Simulation summary

We ran PBEsol+DMFT on SmCoSb2 (P4/nmm) and found that its largest long-lived d-shell local moment in the paramagnetic state is 0.555 Bohr magnetons, its largest instantaneous d-shell moment m_inst is 1.456 Bohr magnetons and its quasiparticle mass renormalisation is 1.968.
We ran PBEsol on ScPdNiGa (F-43m) (remark: without LO-TO splitting) and found that its maximum zone-center phonon frequency (no LO-TO splitting) is 254 cm⁻¹.